Simulation summary

At the RPBE molecular dynamics level, one impact of a neutral 25 eV Ar atom on bare monoclinic HfO2(-111) (incident along the normal, aimed at a point 0.1 Å from the highest Hf atom, on a line that passes 1.69 Å from O at the top and 0.10 Å from Hf 0.9 Å below the top, slab at 0 K) (remark: not checked against measurements; one trajectory, not a mean) shows an E$_{kin}$(reflected Ar) of 11.60 eV and an energy ratio E$_{1}$/E$_{0}$ of the scattered Ar projectile of 46.4 %.
According to PBEsol molecular dynamics, one impact of a neutral 30 eV Ar atom on graphite (0001) (incident along the normal, aimed at a point 0.1 Å from the middle of the widest gap between the top atoms, on a line that passes 1.32 Å from C at the top and 1.36 Å from C at the top, slab at 0 K) (remark: not checked against measurements; one trajectory, not a mean) has an E$_{kin}$(reflected Ar) of 2.98 eV and an energy ratio E$_{1}$/E$_{0}$ of the scattered Ar projectile of 9.9 %.
At the r2SCAN molecular dynamics level, one impact of a neutral 15 eV Ar atom on rearranged form of amorphous SiO2 with F (incident along the normal, aimed at a point 0.1 Å from the highest Si atom, on a line that passes 0.89 Å from F 0.8 Å above the top and 0.10 Å from Si 0.4 Å below the top, slab at 0 K) (remark: not checked against measurements; the total energy wasn't well conserved; one trajectory, not a mean; a learned potential made the glass) shows an E$_{kin}$(reflected Ar) of 1.71 eV and an energy ratio E$_{1}$/E$_{0}$ of the scattered Ar projectile of 11.4 %.